DFT results

PBE0-D4//rev-vdW-DF2 run on solid C3H9B (SMILES CB(C)C), molecular crystal, space group C2/c, 4 formula units per primitive cell (remark: the same calculation in rev-vdW-DF2 missed its lab check on differences between like compounds; melting and decomposition are ignored; the volume may be wrong, to judge by measurements) finished: log10 VP (Pa, -175 °C) = -1.6, log10 VP (Pa, -125 °C) = 3.6, log10 VP (Pa, -75 °C) = 6.1, log10 VP (Pa, 25 °C) = 8.5, equilibrium sublimation temperature at p = 1 Torr = 129 K